First-principles data

We ran PBEsol on Hf3Al3C5 [P6_3/mmc] (-0.5% equibiaxial strain in (0001)) and found that its cell length a is 3.291 angstrom, its c is 27.33 angstrom, its density is 8.765 g/cm³, its average nearest-neighbor distance is 2.116 angstrom, its shortest C–neighbor distance in the first coordination shell is 1.900 angstrom and its maximum first-shell C–neighbour separation r_max is 2.329 angstrom.